DFT results

Task: estimate the r²SCAN+rVV10 result for orthorhombic NiVTe2 (Pmna).
Answer: Drude plasma energy ħΩ_p 0.91 eV, vF,rms 2.10 ×10⁵ m/s, resistivity–mean free path product (ρλ) 132 ×10⁻¹⁶ Ω m², lowest free-carrier plasma energy 0.74 eV, ħω_p (max) 1.18 eV and electrical resistivity times electron mean free path (ρ·λ) for transport along the best axis 81.5 ×10⁻¹⁶ Ω m²

Q: What does r²SCAN+U give for triclinic Fe(SeO4)F (P-1)?
A: The avg. Bader vol. (Fe) is 7.4 Å³, the avg. Bader vol. (Se) is 8.0 Å³, the avg. Bader vol. (O) is 15.8 Å³ and the avg. Bader vol. (F) is 14.3 Å³.

Q: What does r²SCAN+rVV10 give for hexagonal Na3Ba3As2P (P-62m)?
A: The EFG Vzz (Na) is -0.50 ×10²¹ V/m², the η of the EFG at Na is 0.54, the modulus of the sodium nuclear quadrupole coupling e²Qq/h is 1.26 MHz, the highest-frequency Na NQR line is 0.657 MHz, the EFG Vzz (Ba) is 10.5 ×10²¹ V/m² and the η of the EFG at Ba is 0.03.

Q: What does r2SCAN give for orthorhombic BaPt2Ge (Pmmn)?
A: The modulus of the germanium nuclear quadrupole coupling e²Qq/h is 22.8 MHz and the highest-frequency Ge NQR line is 3.79 MHz.

Task: estimate the r2SCAN result for Ca2MnPd5Cu2 (P4/mbm).
Answer: net magnetization 0.0 μB per atom

Q: What does r²SCAN+U give for orthorhombic Na2FeCl4 (Pbam)?
A: The formation energy per atom is -1.7 eV per atom.

Q: What does r2SCAN give for rhombohedral MnSc3S6 (R3)?
A: The formation energy per atom is -1.8 eV per atom.

Task: estimate the r2SCAN result for tetragonal YHfAg4 (P4/mmm).
Answer: V/N 20 A^3/atom

Q: What does r2SCAN give for monoclinic W2CuP3 (C2/m)?
A: The absorption cross section per unit volume of a small sphere in water from 400 to 700 nm is 12 μm²/μm³ and the absorption cross section per unit volume of a small sphere in water from 700 to 1350 nm is 5.0 μm²/μm³.

Q: What does r²SCAN with spin–orbit coupling give for Tl2PbZrS4 (C2/c)?
A: The energy separation of the spin-split valence bands is 0.00 meV, the valence-band spin-splitting constant is 0.00 eV Å, the SOC-induced conduction-band spin splitting is 0.00 meV and the SOC-induced spin-splitting parameter α (conduction band) is 0.00 eV Å.

Task: estimate the r2SCAN result for tetragonal LaCuAl3 (I4mm).
Answer: interband contribution to ε2 at 3 eV 17 and interband contribution to ε2 at 5 eV 9.4

Q: What does HSE06 give for monoclinic C6H16Cl2N2O3 (P2_1)?
A: The calculated Eg (direct) is 6.41 eV and the calculated band-gap energy (incl. SOC) is 6.40 eV.